Within r2SCAN, Ga3SiCN3 (Pm) is found to have an electronic permittivity by r2SCAN of 5.59. chalcopyrite lithium indium telluride was studied in r2SCAN, where its electronic permittivity by r2SCAN equals 6.43. Within r2SCAN, Cu2MgSiSeS3 (Cm) is found to have an electronic permittivity by r2SCAN of 6.32. Within r2SCAN, zircon scandium vanadate is found to have an electronic permittivity by r2SCAN of 4.66. MgO (Pm-3m) was studied in r2SCAN, where its electronic permittivity by r2SCAN equals 3.40. As measured, MgO (NaCl type, Fm-3m) has an electronic permittivity of 2.95 (infrared reflectivity oscillator fit). Within r2SCAN, Sr2P2S6 (P21/c) is found to have an electronic permittivity by r2SCAN of 4.54. HgCdS2 (I-42d) was studied in r2SCAN, where its electronic permittivity by r2SCAN equals 7.30. Within r2SCAN, CuGa5S8 (F-43m) is found to have an electronic permittivity by r2SCAN of 8.22. Within r2SCAN, InGa2AlO6 (P-1) is found to have an electronic permittivity by r2SCAN of 3.63. Within r2SCAN, MgCd2ZnSe4 (I-42m) is found to have an electronic permittivity by r2SCAN of 5.77. Within r2SCAN, SrAg2Se2 (P-3m1) is found to have an electronic permittivity by r2SCAN of 7.06. PbTi2O6 (Pbcn) was studied in r2SCAN, where its electronic permittivity by r2SCAN equals 6.62.